Calculated properties

[DFT-PBE] fluorite-type CoSi2: density of states within about 0.2 eV of the Fermi level = 0.334 states/eV per atom, mean Fermi velocity = 7.658 10⁵ m/s
[DFT (LDA)] D022 TiAl3 [I4/mmm], (100) face, 9.5 Å thin film: density of states within about 0.2 eV of the Fermi level = 0.713 states/eV per atom
[DFT-PBEsol] cubic CoFe [Pm-3m]: density of states within about 0.2 eV of the Fermi level = 0.754 states/eV per atom, mean Fermi velocity = 3.385 10⁵ m/s, spin polarisation near the Fermi level = -63.72 %, largest spin moment on one atom = 2.684 μB; vs lab value: ordered moment = 2.8 μB (for Fe, ordered alloy, approximate, neutron diffraction and magnetization)
[DFT (r2SCAN)] NbCo3 [P63/mmc], (0001) surface, 8.3 Å film: density of states within about 0.2 eV of the Fermi level = 1.565 states/eV per atom